Computed values

CaMgAu$_5$ (space group I$\bar{4}$m2, No. 119) | r2SCAN | temperature coefficient of resistivity at 300 K 0.34 % per K | specific electrical resistance at 77 K 3.7 μΩ·cm | resistivity of a 8 nm nanowire along the most favorable of the three axes at 300 K 33 μΩ·cm | electronic mean free path λ at T = 300 K weighted by contribution to the current 9.7 nm | Drude relaxation time at 300 K 11 fs | electronic heat conductivity λ$_e$ at 300 K by the Wiedemann–Franz–Lorenz law 43 W/(m·K)
CaAuBi (space group F$\bar{4}$3m, No. 216) | PBEsol+SOC | temperature coefficient of resistivity at 300 K 0.35 % per K | specific electrical resistance at 77 K 5.5 μΩ·cm | electronic mean free path λ at T = 300 K weighted by contribution to the current 32 nm | Drude relaxation time at 300 K 50 fs | electronic heat conductivity λ$_e$ at 300 K by the Wiedemann–Franz–Lorenz law 28 W/(m·K) | intraband plasma frequency Ω$_p$ 1.9 eV
Y$_2$VIr$_3$ (space group R$\bar{3}$m, No. 166) | PBEsol+SOC | temperature coefficient of resistivity at 300 K 0.37 % per K | specific electrical resistance at 77 K 3.5 μΩ·cm | resistivity of a 8 nm nanowire along the most favorable of the three axes at 300 K 27 μΩ·cm | electronic mean free path λ at T = 300 K weighted by contribution to the current 5.6 nm | Drude relaxation time at 300 K 12 fs | electronic heat conductivity λ$_e$ at 300 K by the Wiedemann–Franz–Lorenz law 31 W/(m·K)
La$_2$PdCuGe$_4$ (space group Amm2, No. 38) | r2SCAN | temperature coefficient of resistivity at 300 K 0.35 % per K | specific electrical resistance at 77 K 9.9 μΩ·cm | resistivity of a 8 nm nanowire along the most favorable of the three axes at 300 K 63 μΩ·cm | electronic mean free path λ at T = 300 K weighted by contribution to the current 5.4 nm | Drude relaxation time at 300 K 8.8 fs | electronic heat conductivity λ$_e$ at 300 K by the Wiedemann–Franz–Lorenz law 14 W/(m·K)
LaNi$_2$In$_2$ (space group C2/m, No. 12) | r2SCAN | temperature coefficient of resistivity at 300 K 0.35 % per K | specific electrical resistance at 77 K 4.9 μΩ·cm | resistivity of a 8 nm nanowire along the most favorable of the three axes at 300 K 34 μΩ·cm | electronic mean free path λ at T = 300 K weighted by contribution to the current 6.4 nm | Drude relaxation time at 300 K 12 fs | electronic heat conductivity λ$_e$ at 300 K by the Wiedemann–Franz–Lorenz law 29 W/(m·K)
NdNiC$_2$ (space group Amm2, No. 38) | r2SCAN | temperature coefficient of resistivity at 300 K 0.43 % per K | specific electrical resistance at 77 K 6.9 μΩ·cm | resistivity of a 8 nm nanowire along the most favorable of the three axes at 300 K 51 μΩ·cm | electronic mean free path λ at T = 300 K weighted by contribution to the current 3.6 nm | Drude relaxation time at 300 K 7.6 fs | electronic heat conductivity λ$_e$ at 300 K by the Wiedemann–Franz–Lorenz law 11 W/(m·K)
TiW$_7$ (space group P4/mmm, No. 123) | PBEsol+SOC | temperature coefficient of resistivity at 300 K 0.38 % per K | specific electrical resistance at 77 K 0.70 μΩ·cm | resistivity of a 8 nm nanowire along the most favorable of the three axes at 300 K 20 μΩ·cm | electronic mean free path λ at T = 300 K weighted by contribution to the current 23 nm | Drude relaxation time at 300 K 24 fs | electronic heat conductivity λ$_e$ at 300 K by the Wiedemann–Franz–Lorenz law 130 W/(m·K)
Hf$_2$V$_3$Ir (space group R$\bar{3}$m, No. 166) | r2SCAN | temperature coefficient of resistivity at 300 K 0.39 % per K | specific electrical resistance at 77 K 2.0 μΩ·cm | resistivity of a 8 nm nanowire along the most favorable of the three axes at 300 K 34 μΩ·cm | electronic mean free path λ at T = 300 K weighted by contribution to the current 14 nm | Drude relaxation time at 300 K 27 fs | electronic heat conductivity λ$_e$ at 300 K by the Wiedemann–Franz–Lorenz law 40 W/(m·K)
Zr3AlC (space group Cmcm) | r2SCAN | temperature coefficient of resistivity at 300 K 0.39 % per K | specific electrical resistance at 77 K 5.1 μΩ·cm | resistivity of a 8 nm nanowire along the most favorable of the three axes at 300 K 27 μΩ·cm | electronic mean free path λ at T = 300 K weighted by contribution to the current 3.8 nm | Drude relaxation time at 300 K 8.9 fs | electronic heat conductivity λ$_e$ at 300 K by the Wiedemann–Franz–Lorenz law 19 W/(m·K)
ScGe$_2$ (space group I4$_1$/amd, No. 141) | r2SCAN | temperature coefficient of resistivity at 300 K 0.36 % per K | specific electrical resistance at 77 K 3.7 μΩ·cm | resistivity of a 8 nm nanowire along the most favorable of the three axes at 300 K 31 μΩ·cm | electronic mean free path λ at T = 300 K weighted by contribution to the current 5.8 nm | Drude relaxation time at 300 K 7.8 fs | electronic heat conductivity λ$_e$ at 300 K by the Wiedemann–Franz–Lorenz law 30 W/(m·K)
ordered Hf$_{0.5}$Ti$_{0.5}$B$_2$ (space group P6/mmm, No. 191) | PBEsol+SOC | temperature coefficient of resistivity at 300 K 0.53 % per K | specific electrical resistance at 77 K 0.31 μΩ·cm | resistivity of a 8 nm nanowire along the most favorable of the three axes at 300 K 26 μΩ·cm | electronic mean free path λ at T = 300 K weighted by contribution to the current 41 nm | Drude relaxation time at 300 K 51 fs | electronic heat conductivity λ$_e$ at 300 K by the Wiedemann–Franz–Lorenz law 120 W/(m·K)